First-principles data

* Ru(0001) with 1 ML of H in fcc sites, N atom (in C8H25N4Ti, which has no bond to the surface; bonded to 2 C and Ti; one of 3 alike) of reacted Ti(NMe2)4 (turned into C8H25N4Ti (with H from the slab, with no bond to the surface)), coverage 0.99 per nm²: PBEsol ΔSCF on r²SCAN+rVV10 geometries (remark: its lab check passed, but had no case like this; other products may be lower; the hole is probably overscreened in this small cell; a charge-transfer final state, so the main line may lie higher) BE(N 1s) relative to the Fermi edge with single-line experimental calibration 399.15 eV
* cubic Y2O3 (space group Ia-3), interstitial H, in its lowest form at each charge: HSE06 (remark: not checked against measurements) change in defect formation energy at -1.5% volumetric strain under hydrostatic deformation, charge state +1, Fermi level at the VBM 37 meV, change in defect formation energy at +1.5% volumetric strain under hydrostatic deformation, charge state +1, Fermi level at the VBM -37 meV, formation energy shift for q = +1 at EF = EV under -2% in-plane biaxial strain on (001), energetically preferred orientation -9 meV, formation energy shift for q = +1 at EF = EV under +2% in-plane biaxial strain on (001), energetically preferred orientation -38 meV, ΔE_form (-1% strain, uniaxial stress ∥ [110], q = +1, EF at VBM, most stable orientation) -13 meV, ΔE_form (+1% strain, uniaxial stress ∥ [110], q = +1, EF at VBM, most stable orientation) -21 meV
* C₂H₄ adsorbed on a clean amorphous InGaZnO₄ surface, coverage 0.86 per nm², intact: HSE06-D3//r²SCAN+rVV10 (remark: not checked against measurements; one small patch, and a learned potential made the glass; a bond of the surface opens) energy of adsorption, negative when adsorption is favorable -1.48 eV
* single Mo adatom on bare CoSi2(111), ending in a Si-Co-Si trilayer: transition-state theory on RPBE with r²SCAN+rVV10's prefactor (remark: the same calculation in r2SCAN+rVV10 missed its lab check on barriers) hop frequency per pathway in the easiest direction at 25 °C 1.9e-28 s⁻¹, hop frequency per pathway in the easiest direction at 100 °C 3e-20 s⁻¹, hop frequency per pathway in the easiest direction at 250 °C 6.9e-11 s⁻¹, hop frequency per pathway in the easiest direction at 400 °C 1.1e-05 s⁻¹
* amorphous Si3N4 with 4.3 NH2 and 4.3 NH per nm², reaction N-H* + Mo(NtBu)2(NMe2)2 → N-Mo(NtBu)2(NMe2)* + HNMe2 (Mo(NtBu)2(NMe2)2 = bis(tert-butylimido)bis(dimethylamido)molybdenum), 2.33 nm² cell: ωB97M-V//r²SCAN+rVV10 (remark: not checked against measurements; its edge-sharing tetrahedra may be unusually reactive; one patch of a glass that a learned potential made; the gaseous product is hardly bound there; the slab has a lower form) adsorbed-product state energy with respect to the isolated reactants -0.79 eV
* wurtzite gallium nitride (space group P6₃mc), Vac(Ga)-Hᵢ, charge -2, Cs symmetry: HSE06 at r²SCAN's lattice length of the defect's H-N bond 1.030 Å, H···A distance (A = nearest acceptor faced by the defect H, here N) 2.571 Å
* clean (0001) face of Al₂O₃ in the alpha phase, Cl atom (bonded to Si, and to Al of the surface; one of 2 alike) of intact adsorbed SiH2Cl2, coverage 0.73 per nm²: r²SCAN ΔSCF on r²SCAN+rVV10 geometries (remark: not checked against measurements; at best metastable, as a reacted form is lower) Cl 2p3/2 binding energy shift relative to Cl bonded to Si in gas-phase SiH₂Cl₂ 0.17 eV, Cl 2p3/2 initial-state shift vs. Si-bound Cl in SiH₂Cl₂(g) 1.35 eV, final-state contribution to the Cl 2p3/2 core-level shift relative to Cl bonded to Si in gas-phase SiH₂Cl₂ -1.18 eV
* amorphous mixed oxide of indium, gallium and zinc in the atomic proportions 4:1:1, O atom (of those within 4 Å) whose 1s level changes most at an O vacancy (charge 0): r²SCAN with a full core hole (remark: such values missed their lab check; a learned potential made the glass; some sites may ionize in a larger cell; some sites aren't minima in HSE06; some sites include a lasting rearrangement of the glass) defect-induced shift of the O K-edge XANES centroid for the same atom (mean of 12 sites) -0.09 eV, first-moment (centroid) shift ΔE of the O K-edge absorption versus the same atom in the defect-free host, lowest of 12 sites -0.36 eV, O K-edge absorption centroid shift relative to the same atom without the defect, maximum over 12 sites 0.18 eV, standard deviation (1σ) of the O K-edge absorption centroid shift over 12 sites 0.19 eV